a-InGaZnO₄ cooled at a rate of 3 × 10¹² K/s, O atom (bonded to 1 Ga and 2 Zn at 1.82 to 1.90 Å), undefected host, quenched structure no. 2
functional: HSE06 on r2SCAN geometries
remark: such values missed their lab check; a learned potential made the glass
¹⁷O quadrupole coupling C_Q (eQV_zz/h): 3.67 MHz